Simulation summary

[r2SCAN+rVV10] ordered GeSe0.75S0.25 (P-1), nitrogen-for-selenium substitution, ordered alloy, Wyckoff position 2i, coordinated by 3 Ge at an average distance of 2.56 Å: minimum N–Ge interatomic distance in charge state 0 = 1.87 angstrom, N off-site displacement, q = 0 = 0.50 angstrom, minimum N–Ge interatomic distance in charge state -1 = 1.93 angstrom, N off-site displacement, q = -1 = 0.49 angstrom